DFT results

bilayer with Mo0.75W0.25S2 on top of WSe2 by r2SCAN+rVV10 with HSE06 band edges (remark: this method failed a lab check: barrier for holes) -> VBO (WSe2 relative to Mo0.75W0.25S2) 0.901 eV
Mg2ZnO3 [Immm, No. 71] by r2SCAN meta-GGA -> ΔHf -2.5 eV per atom
P63/mmc Zr2InN(10-10) on Pmc21 AlGaN2(010) [wurtzite (10-10)] by r2SCAN+rVV10 (remark: this method failed a lab check: work of separation) -> work of interfacial separation 1.56 J m-2
Fm-3m PaN(100) on P63/mmc Zr(10-10) by r2SCAN+rVV10 -> work of interfacial separation 3.16 J m-2, shortest nearest-neighbor distance across the interface 2.26 angstrom, ΔΦ (PaN relative to Zr) -1.17 eV
bilayer with BiI3 on top of GeSe by r2SCAN+rVV10 -> binding energy Eb 13.7 meV/Å^2, interfacial distance 3.51 angstrom, interfacial dipole shift -0.0454 eV
Pnma Co2Si(101) on Ia-3 Y2O3(110) by r2SCAN+rVV10 -> shortest nearest-neighbor distance across the interface 1.68 angstrom, interface dipole (ID) 2.70 eV
Ir(111)/scheelite-type SrMoO4(112) by r2SCAN+rVV10 -> film–substrate separation 1.92 angstrom
cubic Si(111)/cubic Mg2Ge(111) interface by r2SCAN+rVV10 with HSE06 band edges -> VBO (Si relative to Mg2Ge) -0.232 eV, CBO (Si relative to Mg2Ge) 0.463 eV
rhombohedral BaTiO3(11-20) grown on rhombohedral NaInS2(10-14) by r2SCAN+rVV10 -> work of interfacial separation 0.673 J m-2, shortest nearest-neighbor distance across the interface 2.20 angstrom, interface dipole (ID) -0.695 eV
Im-3m Fe(110) on R-3m Ba3As2O8(01-12) by r2SCAN+rVV10 -> shortest nearest-neighbor distance across the interface 2.03 angstrom, interface dipole (ID) 2.41 eV
CsCl-type TbMg(110) on a cubic PbSe(110) substrate by r2SCAN+rVV10 with HSE06 band edges (remark: this method failed a lab check: a barrier's change between two metals on one substrate; 4f levels left out) -> hole Schottky barrier 0.453 eV
F-43m NbRuSb(110) on I-42d CuGaS2(110) by r2SCAN+rVV10 with HSE06 band edges -> VBO (NbRuSb relative to CuGaS2) 0.402 eV, CBO (NbRuSb relative to CuGaS2) -0.789 eV
P21/c Ag2SiS3(10-1) on P63/mmc MoSe2(0001) by r2SCAN+rVV10 with HSE06 band edges -> VBO (Ag2SiS3 relative to MoSe2) -0.815 eV, CBO (Ag2SiS3 relative to MoSe2) 0.291 eV
cubic TiN(100) grown on zinc-blende BN(100), lattice match 2 by r2SCAN+rVV10 -> shortest nearest-neighbor distance across the interface 1.92 angstrom, interface dipole (ID) -4.24 eV
monoclinic Ta2Se3(10-1) on a cubic Cs2PtCl6(100) substrate by r2SCAN+rVV10 with HSE06 band edges (remark: this method failed a lab check: a barrier's change between two metals on one substrate) -> electron Schottky barrier 1.05 eV, hole Schottky barrier 2.11 eV
cubic PdCu3(111) grown on rhombohedral Bi2Te3(0001) by r2SCAN+rVV10 (remark: this method failed a lab check: work of separation) -> work of interfacial separation 1.14 J m-2
tetragonal AlGaAs2(100) [zincblende (110)] grown on orthorhombic CsS(011) by r2SCAN+rVV10 -> work of interfacial separation 0.441 J m-2, shortest nearest-neighbor distance across the interface 2.49 angstrom, interface dipole (ID) 2.31 eV
Ir/CdSe(0001) contact by r2SCAN with HSE06 band edges (remark: this method failed a lab check: a barrier's change between two contacts on one III–V crystal; this method failed a lab check: a barrier's change between two nitrides or other such compounds on Si or Ge) -> electron Schottky barrier 0.111 eV, hole Schottky barrier 1.30 eV
tetragonal Sr2ZnN2(001) grown on cubic Si(100) by r2SCAN+rVV10 -> shortest nearest-neighbor distance across the interface 1.73 angstrom, interface dipole (ID) -3.57 eV
P3121 AlPO4(0001) on P63/mmc MoSe2(0001) by r2SCAN+rVV10 with HSE06 band edges -> VBO (AlPO4 relative to MoSe2) -3.18 eV, CBO (AlPO4 relative to MoSe2) 3.26 eV
Cu3Si [P63/mmc, No. 194] by r2SCAN meta-GGA -> ΔHf -0.1 eV per atom [measured: Cu3Si (phase not stated): formation enthalpy = -13.6 kJ/mol]
Rh2Ge/Si(100) contact by r2SCAN with HSE06 band edges -> electron Schottky barrier 0.630 eV, hole Schottky barrier 0.489 eV
monoclinic Y2GeO5(110) grown on triclinic HfZrO4(110) [baddeleyite (110)] by r2SCAN+rVV10 -> work of interfacial separation 1.91 J m-2, shortest nearest-neighbor distance across the interface 1.77 angstrom, interface dipole (ID) 0.847 eV
face-centered cubic Au(111) grown on Mn5Si3-type Ti5Si3(0001) by r2SCAN+rVV10 -> work of interfacial separation 3.45 J m-2, shortest nearest-neighbor distance across the interface 2.45 angstrom, ΔΦ (Au relative to Ti5Si3) 2.48 eV
Tm2NbCo2 [Immm, No. 71] by r2SCAN meta-GGA -> shear modulus μ 39 GPa, Young's modulus (Y) 104 GPa
t-ZrO2(001) grown on tetragonal Pb2ZrTiO6(110) [perovskite (100)] by r2SCAN+rVV10 -> work of interfacial separation 1.64 J m-2, shortest nearest-neighbor distance across the interface 1.91 angstrom, interface dipole (ID) 1.11 eV
I4/mmm In(001) on P-421c Pd4S(001) by r2SCAN+rVV10 -> work of interfacial separation 3.12 J m-2, shortest nearest-neighbor distance across the interface 2.55 angstrom, ΔΦ (In relative to Pd4S) -0.825 eV
rhombohedral GeSb2Te4(0001)/zinc-blende BN(110) interface by r2SCAN+rVV10 with HSE06 band edges -> VBO (GeSb2Te4 relative to BN) 3.32 eV, CBO (GeSb2Te4 relative to BN) -2.25 eV
Hf3GeO8 [I-42m, No. 121] by r2SCAN meta-GGA -> magnetic moment per atom 0.0 Bohr magnetons per atom
NiAl(110) on LiF(001) (rock salt structure) by r2SCAN+rVV10 (remark: this method failed a lab check: a work of adhesion's change between two substrates) -> work of separation (WoS) 0.310 J m-2, interfacial work of adhesion (bounded above by 2γ of the metal) 0.309 J m-2, equilibrium wetting angle θeq 148 degrees
GaTi3N2 [P63/mmc, No. 194] by r2SCAN meta-GGA (remark: the crystal is unstable) -> energy liberated by reaction with solid Al 0.30 eV per Al atom
WSTe on MoSeS by r2SCAN+rVV10 with HSE06 band edges (remark: unreliable, as it has next to no gap) -> CBO (WSTe relative to MoSeS) 1.14 eV